Computed values

DFT-HSE06 predicts that C on N's site next to Mg on B's site in BN in F-43m (charge -1, spin 1/2, about C3v symmetry, nucleus: B with 1 C at 1.54 Å and 3 N at 1.57 to 1.58 Å, 1.54 Å from the atom with the most spin, mean of 3 alike) (remark: in a test radical the isotropic part was over 25% off the all-electron value) has an a_iso(¹¹B) of -23.0 MHz and an axial part b of the boron-11 hyperfine tensor (where A∥ = a + 2b) of 2.95 MHz.